First-principles data

## Si(100)-(2×1), with one H on each dimer atom, etch step H2O2(g) → H2O (near the surface, with no covalent bond to it) + O (on its neighbour Si and the site's own Si), with the surface's Si-Si (the named bond) parted (the first reaction of H2O2 near the Si-Si back bond of (*Si)2SiF2; once the site has reacted with 1 HF), 1.18 nm² cell
transition-state theory on r²SCAN+rVV10 results
remark: this method missed its lab check on barriers; another bond may react more easily
log10 of the reaction rate per free site (s⁻¹) from the gas at 1 Torr and 25 °C: -0.4
log10 of the reaction rate per free site (s⁻¹) from the gas at 1 Torr and 250 °C: 0.6
log10 of the reaction rate per free site (s⁻¹) from the gas at 1 Torr and 600 °C: 1.4
lg(k/s⁻¹) at 25 °C, reactant already adsorbed: 4.9
lg(k/s⁻¹) at 250 °C, reactant already adsorbed: 7.9
lg(k/s⁻¹) at 600 °C, reactant already adsorbed: 9.6

## V_O near the a-Al<sub>2</sub>O<sub>3</sub>/a-InGaZnO<sub>4</sub> interface, 1.2 Å into the amorphous Al2O3 from interface 1, at a site bonded to 2 Al + 1 Ga
TASK results
remark: one site in one model; one charge is only metastable; includes a wider rearrangement of the stack; not converged with the cell's size; a lower structure may be missing; the same calculation in HSE06 missed its lab check
(+2/+1) charge transition level above the a-InGaZnO<sub>4</sub> VBM: 3.06 eV

## amorphous InGaZnO4 of low density (4.75 g/cm³), O atom (bonded to 1 In and 3 Zn; 3.28 Å from the defect) at an O vacancy (charge 0; the missing O was bonded to 1 In, 1 Ga and 1 Zn; nearest metals In at 1.6 Å, Ga at 1.7 Å, Zn at 1.8 Å, In at 3.7 Å and Zn at 4.0 Å)
r2SCAN results
remark: such values missed their lab check; a learned potential made the glass
oxygen-17 quadrupolar coupling C_Q: 1.80 MHz
η (EFG): 0.66

## dissociative electron attachment to gas-phase HCHO yielding O⁻ and CH<sub>2</sub>
CCSD(T)//ωB97X-D3(BJ) results
remark: not checked against measurements
thermochemical reaction threshold ΔE(0 K): 6.22 eV

## rock-salt LuS (Fm-3m), (110) top surface, current along [1-10], single crystal with fully diffuse surfaces
r²SCAN + a Boltzmann size-effect model results
remark: not checked against measurements; its bulk resistivity comes from a calculation that missed its lab check; the phonons aren't converged
ρ<sub>film</sub> (5 nm, 295 K): 38.8 μΩ cm
ρ<sub>film</sub> (10 nm, 295 K): 31.9 μΩ cm
ρ<sub>film</sub> (20 nm, 295 K): 28.8 μΩ cm

## Pt<sub>7</sub>Cu (Fm-3m)
r2SCAN results
lattice constant a: 7.808 angstrom
lab value: a = 7.789 Å (kitagohaite, Ca7Ge type, powder XRD)

## a free-standing (100) film of 6 cation layers cut from non-polar orthorhombic (Pbcn) HfO2, indexed on a 4.9 × 5.7 × 5.2 Å cell, with 2 H2O taken up on each face per 30 Å² cell
r²SCAN+rVV10 results
remark: not checked against measurements
eff. coordination no., cation layer 1 from the surface, avg. of both faces: 5.8
eff. coordination no., cation layer 2 from the surface, avg. of both faces: 5.9
eff. coordination no., cation layer 3 from the surface, avg. of both faces: 5.9

## o-ZrO<sub>2</sub> (Pca2₁, polar), clamped to the polar phase's (001) plane at -1% biaxial strain, in its own lowest orientation
HSE06 on r²SCAN+rVV10 geometries results
remark: not checked against measurements
calculated band gap: 5.51 eV

## gas-phase reaction Ta(NEt)I3 → Ta(NEt)I2 + I
a collision-limit estimate on ωB97M-V//PBE0-D3(BJ) results
remark: not checked against measurements
upper bound on log10(k∞/s⁻¹) at 200 °C: -16.7
upper bound on log10(k∞/s⁻¹) at 300 °C: -10.7
upper bound on log10(k∞/s⁻¹) at 400 °C: -6.5

## amorphous phase of In-Ga-Zn-O with 5:1:6 cation stoichiometry, O atom (neighbours Zn at 1.87 Å (which has 4 O), In at 2.03 Å (5 O), In at 2.14 Å (6 O); 2.9 Å from the defect) at an O vacancy (charge +2; the missing O was bonded to 2 In and 1 Ga; nearest metals In at 2.2 Å, Ga at 2.5 Å, Zn at 3.2 Å, Zn at 3.3 Å and In at 3.3 Å), 1 eV broadening, energy scale calibrated to ZnO's measured peak
LAK with a full core hole on r²SCAN geometries results
remark: not checked against measurements; a learned potential made the glass; includes a lasting rearrangement of the glass
O K-edge XANES peak height (absolute cross section, peak 1 of 4): 0.88 Mb
cross section at the 2nd of 4 maxima in the O K-edge NEXAFS: 0.61 Mb
oxygen K-edge X-ray absorption cross section at peak 3 of 4: 0.40 Mb
O K-edge absorption cross section at the 4th of 4 peaks: 0.50 Mb

## hcp-Ru STGB (10-13)[1-210] with Co solute, one solute atom per 0.67 nm²
r2SCAN results
remark: only its sign was checked against measurements; the host has moments that may be an artifact
Rice-Wang change in work of separation per solute atom, solute at its most stable site on either fracture surface (negative if embrittling): -0.44 eV
work of separation with solute minus that without, per area (solute at the most stable site of either fracture surface): -0.11 J/m2

## amorphous SiO<sub>2</sub> surface with an OH density of 4.1 nm⁻², reaction O-H* + HfCl4 → O-HfCl3* + HCl (first ligand exchange), 1.45 nm² cell
r²SCAN+rVV10 results
remark: one patch of a glass that a learned potential made; the reference surface relaxed to a lower form
transition-state Bader charge of the reacting Hf atom: 2.55 e
transition-state Bader charge of the reacting Cl atom: -0.51 e